Within DFT (PBEsol), rhombohedral MoV2TiO6 (R3, no. 146) is found to have a theoretical bandgap of 0.00 eV.

tetragonal Al2PN (P4/mmm, no. 123) was studied in HISS, where its theoretical bandgap equals 0.00 eV.